First-principles data

Within r²SCAN, Rh3TiZr2 [Immm] is found to have a phonon-limited resistivity at 300 K along the most conductive direction (r2SCAN, with any spin-orbit correction) of 11.54 μΩ·cm.

Within r²SCAN, of the electrons alone, at long wavelengths, ordered In1.5Ga0.5O3 [R-3] is found to have a birefringence of 0.030 and an index of refraction of 2.058.

CrO3Y [Pnma] was studied in r²SCAN with independent particles and HSE06's gap, at long wavelengths, where its independent-particle birefringence Δn in the long-wavelength limit equals 0.035 and its long-wavelength refractive index (IPA) equals 2.09.

Within HSE, InO9Ta3 [P21/m] (temperature: 300) is found to have a HSE06 lattice thermal conductivity κ_lat in the c direction at 300 K from the phonon Boltzmann equation of 1.90 W/mK.

Within GLLB-SC, BC4CuN4 [P-43m] is found to have a calculated GLLB-SC band gap of 5.63 eV.

Al10NdRh2 [Cmcm] was studied in r²SCAN, for the best-conducting or the mean polarisation (remark: above a zero of ε1 at 0.46 eV that is too damped to count), where its ħω_p of the lowest plasmon (most conductive polarisation or polarisation average) equals 16.73 eV.

AlN2Zr4 [P63/mmc] was studied in r²SCAN (remark: the magnetic order is undecided), where its net magnetic moment μ equals 0.08 μB/atom.

Al2VO5 [Cmcm] was studied in HSE (remark: the magnetic order is undecided), where its maximum local moment m_max equals 0.77 μB, its spontaneous magnetization equals 0.15 T and its energy gain of the FM state over the most stable alternative spin configuration equals 0.0 meV per magnetic atom.

Within r²SCAN, GaNb12Sn3 [Pmmm] is found to have a √⟨v_F²⟩ of 2.08 10⁵ m/s, a plasma frequency for light polarized along a of 3.05 eV, a plasma frequency along the b axis of 2.98 eV and a plasma frequency along the c axis of 3.09 eV.

Within HSE, AlO7SbSr3 [I4mm] is found to have a volume of 13.1 Å3/atom.

Within r²SCAN, CCaN2 [R-3m] is found to have a r2SCAN-BTE phonon thermal conductivity at 300 K, maximised over all directions of 16.11 W/mK.

Within AMSET without the carriers' screening of phonons (r²SCAN's bands fitted to HSE06's, with spin-orbit coupling), ordered Cd0.25Zn0.75O [P-43m] is found to have a POP share of the total electron scattering rate at 900 K (pure crystal) of 89 %, an n-type power factor anisotropy at 900 K (AMSET, best-axis peak over worst-axis value at the same doping) of 1.0, a maximum n-type power factor along the best axis at 900 K (AMSET) of 4.1 μW/(cm K²), an electrical conductivity at an electron concentration of 10¹⁹ cm⁻³ and 900 K (AMSET) of 49 S/cm and an electron mobility at n = 10¹⁹ cm⁻³ and 900 K (AMSET) of 30 cm2/V·s.

Within HSE, MgBeGe2As4 [I-4] (temperature: 300) is found to have a HSE06 lattice thermal conductivity κ_lat in the c direction at 300 K from the phonon Boltzmann equation of 24.95 W/mK.

Within DD-r²SCANH with spin-orbit coupling, Al2SiTe [I-42d] is found to have a calculated energy band gap of 1.59 eV.

Within r²SCAN, the Ba2CoCu2O7Y (112) surface [Pmmm] is found to have a surface energy γ of 1.01 J m-2.

Ag2InBS4 [I-4] was studied in r²SCAN+rVV10, where its volume equals 19.9 Å3/atom.